DFT results

r2SCAN gives a neutral vacancy on the gallium sublattice in orthorhombic GaLaSe<sub>2</sub> [Pmn2<sub>1</sub>] (32-atom supercell, referenced to the pure elements) a defect formation energy of 0.96 eV. HSE06 gives orthorhombic MgN<sub>2</sub>Zr [Pnma] a lattice constant a of 6.415 Å, a lattice constant b of 4.448 Å, a lattice constant c of 7.391 Å, a density of 4.521 g/cm³, a mean distance to the nearest neighbour of 2.097 Å and a shortest distance between two atoms of 2.078 Å.